Calculated properties

We ran r2SCAN+rVV10 shifted to the HSE06 gap on Cs2LiScAs2 [Ibam] and found that its computed absorption onset relative to the band gap is 0.52 eV, its optical absorption edge at 10 μm⁻¹ (direct transitions only) is 2.74 eV, its α at 589 nm (direct transitions only) is 0.39 per μm and its ideal solar cell efficiency for a 0.5 μm thick absorber with direct absorption only is 15.0 %.
When ScP$_2$O$_7$ [P2$_1$, #4] is calculated with r2SCAN shifted to the HSE06 gap, the computed absorption onset relative to the band gap is 0.18 eV, the optical absorption edge at 10 μm⁻¹ (direct transitions only) is 0.61 eV and the ideal solar cell efficiency for a 0.5 μm thick absorber with direct absorption only is 7.2 %.